When an As vacancy near the interface of Al2O3 on cation-terminated In0.5Ga0.5As(001) (2.0 Å into the In0.5Ga0.5As from interface 1, the upper cation-terminated (001) face of In0.5Ga0.5As against Al2O3, at a site bonded to 2 Ga + 2 In) is calculated with TASK (remark: one site in one model; one charge is only metastable; the same calculation in HSE06 missed its lab check), the ε(+3/+2) − E_VBM, In0.5Ga0.5As is -0.17 eV.